Computed values

Within r2SCAN meta-GGA, a H–O defect pair (Hᵢ–O_As) in cubic AlAs (charge +2, Cs symmetry, atom: the defect's H, with 1 O as neighbours) is found to have an Einstein wavenumber ν̃_E in the stiffest direction with the remaining atoms held fixed of 3391 cm^-1, a middle principal Einstein frequency of the atom with the rest of the lattice held fixed of 1054 cm^-1 and a lowest vibrational wavenumber from the single-atom partial Hessian (all other atoms frozen) of 511 cm^-1.
An O–O defect pair (O_N–O_N) in hexagonal BN (at the measured lattice, charge 0, C1 symmetry, atom: the defect's O with the shorter distance to its nearest B, with 2 B as neighbours) was studied in r2SCAN meta-GGA, where its Einstein wavenumber ν̃_E in the stiffest direction with the remaining atoms held fixed equals 889 cm^-1, its middle principal Einstein frequency of the atom with the rest of the lattice held fixed equals 644 cm^-1 and its lowest vibrational wavenumber from the single-atom partial Hessian (all other atoms frozen) equals 420 cm^-1.
Within PBEsol at r2SCAN's lattice, Na replacing Ga (Na_Ga) in β-Ga₂O₃ (charge -2, at a 6-fold site of Ga, Cs symmetry, atom: the defect's Na, with 6 O as neighbours) is found to have an Einstein frequency along the stiffest axis (all other atoms fixed, 80-site supercell, single k-point) of 342 cm^-1.
Interstitial N next to interstitial N in wurtzite AlN [P63mc] (charge +1, C1 symmetry, atom: the other of the defect's two N, with 2 N and 2 Al as neighbours) was studied in r2SCAN meta-GGA, where its Einstein wavenumber ν̃_E in the stiffest direction with the remaining atoms held fixed equals 1090 cm^-1, its middle principal Einstein frequency of the atom with the rest of the lattice held fixed equals 849 cm^-1 and its lowest vibrational wavenumber from the single-atom partial Hessian (all other atoms frozen) equals 317 cm^-1.
An O–B defect pair (O_C–B_C) in 3C-SiC (3C polytype, charge +1, Cs symmetry, atom: the defect's B, with 4 Si as neighbours) was studied in r2SCAN meta-GGA, where its Einstein wavenumber ν̃_E in the stiffest direction with the remaining atoms held fixed equals 876 cm^-1, its middle principal Einstein frequency of the atom with the rest of the lattice held fixed equals 823 cm^-1 and its lowest vibrational wavenumber from the single-atom partial Hessian (all other atoms frozen) equals 729 cm^-1.
Within r2SCAN meta-GGA, a Si–Si defect pair (Si_Hf–Si_Hf) in baddeleyite-type HfO₂ (charge +1, C1 symmetry, atom: the defect's Si with the longer distance to its nearest O, with 5 O as neighbours) is found to have an Einstein wavenumber ν̃_E in the stiffest direction with the remaining atoms held fixed of 552 cm^-1, a middle principal Einstein frequency of the atom with the rest of the lattice held fixed of 493 cm^-1 and a lowest vibrational wavenumber from the single-atom partial Hessian (all other atoms frozen) of 427 cm^-1.